Calculations on CoO₄Y₂ (I4/mmm) with MACE-MPA-0 (machine-learned potential) yield a softest optical mode frequency at q = 0 (negative if unstable) of -81.61 cm⁻¹. Calculations on a sheet of NbS2 with r2SCAN yield a softest optical mode frequency at q = 0 (negative if unstable) of 211.4 cm⁻¹. Calculations on 2H-SnS2 (P-3m1) (+1.6% biaxial strain in the (0001) plane) with PBE+D3(BJ) yield a softest optical mode frequency at q = 0 (negative if unstable) of 194.4 cm⁻¹. With PET-OMat-S (machine-learned potential), we obtain for a two-dimensional structure of AsFPt (uniaxial strain εyy = +0.75%, y in-plane and ⊥ shortest lattice vector) a softest optical mode frequency at q = 0 (negative if unstable) of 155.9 cm⁻¹. Calculations on AlLu₂N₃ (P3̄m1) (pressure: 3 GPa) with PBE yield a softest optical mode frequency at q = 0 (negative if unstable) of 91.87 cm⁻¹. With PET-MAD-S 1.6 (machine-learned potential), we obtain for AlGa₂In₃N₆ (Cm) a softest optical mode frequency at q = 0 (negative if unstable) of 92.95 cm⁻¹. Calculations on ordered AuCl₀.₈Br₀.₂ (I4/mmm) with PBEsol yield a softest optical mode frequency at q = 0 (negative if unstable) of -44.73 cm⁻¹. Calculations on PbFCl-type OSZr with PBE yield a softest optical mode frequency at q = 0 (negative if unstable) of 160.6 cm⁻¹. With SevenNet-l3i5 (machine-learned potential), we obtain for CuMgAlAs2 (Pmmm) a softest optical mode frequency at q = 0 (negative if unstable) of -36.28 cm⁻¹. With PBE, we obtain for a two-dimensional structure of FeSe (biaxial strain ε∥ = +1.5%) (remark: doubtful) a softest optical mode frequency at q = 0 (negative if unstable) of 146.8 cm⁻¹. Calculations on ordered Sn₀.₅Si₀.₅C (P4̄m2) with PBE yield a softest optical mode frequency at q = 0 (negative if unstable) of 237.3 cm⁻¹. Calculations on ordered BiTe₀.₅Se₀.₅ (P3m1) with PET-OMat-S+D3(BJ) (machine-learned potential) yield a softest optical mode frequency at q = 0 (negative if unstable) of 19.08 cm⁻¹.